Calculated properties

| Crystal | Symmetry | System | Functional | Remark | Result |
|---|---|---|---|---|---|
| Pb3Cu8ZnO8 | No. 5 | - | HSE06 hybrid DFT | - | lattice thermal conductivity along the a axis at 300 K from the Boltzmann transport equation with HSE06 2.70 W/mK; lattice thermal conductivity along the b axis at 300 K from the Boltzmann transport equation with HSE06 2.26 W/mK; κL along c at 300 K (HSE06, phonon BTE) 2.95 W/mK; phonon mean free path at which the normalized cumulative κL reaches 0.5 (BTE with HSE06, T = 300 K) 59.5 nm; isotopically pure mean κL at 300 K (HSE06, BTE) 2.65 W/mK; four-phonon scattering fraction for heat-carrying phonons at 300 K (BTE, HSE06) 9.8 % |
| Ta4CoGe | Cmme | - | r²SCAN, intrinsic part, bands filled at 300 K | - | SHC for spin along the spin-current direction (r2SCAN) 199 ħ/e S/cm; spin Hall conductivity (r2SCAN) -781 ħ/e S/cm |
| KMg2Bi2 | I4/mmm | - | r²SCAN+rVV10, from the Fermi surface | - | ⟨ħω_p⟩ 2.91 eV |
| HgAs2 | No. 92 | temperature: 300 | Boltzmann equation in r²SCAN | - | average κL at 300 K (BTE, r2SCAN) 0.56 W/mK; worst-direction phonon thermal conductivity kph at 300 K (Boltzmann transport, r2SCAN) 0.53 W/mK; ratio of maximum to minimum directional lattice thermal conductivity at 300 K from the Boltzmann transport equation with the r2SCAN functional 1.18; mean relative spectral width of the phonon modes at 300 K from Boltzmann transport theory at the r²SCAN level 4.62 %; coherence fraction κC/(κP + κC) at 300 K from r2SCAN BTE calculations 17.49 % |
| GaAl4N5 | P3m1 | (11-21) surface | r2SCAN meta-GGA | may be polar | surface energy σ 2.60 J/m^2 |
| Ba2Nd7P6 | No. 166 | - | r²SCAN+rVV10 | 4f moments left out | maximum local magnetic moment 0.23 μB; μ_0M_s 0.00 T; unsigned degree of spin polarisation at EF 0.00 %; energy by which FM order is favored over the best competing order -10 meV per magnetic atom |
| CdSn12Te10S3 | No. 146 | temperature: 300, bands: hse06, carriers: holes, doping: 19 | phonons at Γ and the response to a field (r²SCAN) | - | εs (AMSET input) 90.3; effective phonon energy for polar optical scattering 16 meV |
| TmSiO | No. 166 | - | r²SCAN with the gap of HSE06, with independent particles | - | extinction coefficient k of the film at 365 nm 1.07; n (film, λ = 365 nm) 3.66 |
| lithium tetraborate | No. 110 | (101) face, same orientation, cut at a different position | r2SCAN meta-GGA | may be polar | surface energy σ 1.16 J/m^2 |
| ScSe2 | No. 12 | - | AMSET without the carriers' screening of phonons (r²SCAN's bands fitted to HSE06's, with spin-orbit coupling) | - | n-type carrier mobility at 900 K computed with AMSET 13 cm²/(V s); n-type PF_max at 900 K calculated with AMSET 13.6 μW/(cm K²); S (AMSET, ne = 10¹⁹ cm⁻³, T = 900 K) -421 μV K⁻¹; peak n-type ZT at 900 K with an assumed lattice thermal conductivity 0.71; electron mobility μe at 900 K along the second-highest-mobility axis (AMSET) 10 cm²/(V s); electron POP scattering rate at 900 K (undoped crystal) 238.2 per ps |
| orthorhombic calcium stannate | - | - | r2SCAN meta-GGA | - | magnetization M 0.00 μ_B/atom |
| MgZr2N3 | Cmmm | - | r²SCAN, from the optical spectrum | - | plasma frequency ωp of the free electrons 5.17 eV |